Calculated properties

When RuO4 adsorbed on a full inhibitor layer of 1,3-dimethylimidazol-2-ylidene (bound by IMe → C5H7N2* + ½ H2; 3.4 per nm²), less one molecule per cell, on bare TiN(100) (1.78 nm² cell) is calculated with r2SCAN+rVV10 (remark: not checked against measurements; its electronic state is in doubt), the energy change on adsorption of the intact molecule (negative if bound) is -7.40 eV.

When (cyclopentadienyl)trimethoxohafnium adsorbed on a full inhibitor layer of bis(dimethylamino)dimethylsilane (bound by SiMe2(NMe2)2 + H* → SiC4H12N* + C2H7N; 2.1 per nm²), less one molecule per cell, on a-SiO2 with an OH site density of 4.1 sites/nm² (1.45 nm² cell) is calculated with optB88-vdW//r2SCAN+rVV10 (remark: not checked against measurements; one patch of a glass that a learned potential made; the reference layer relaxed to a lower form; the slab has a lower form), the energy change on adsorption of the intact molecule (negative if bound) is -1.15 eV.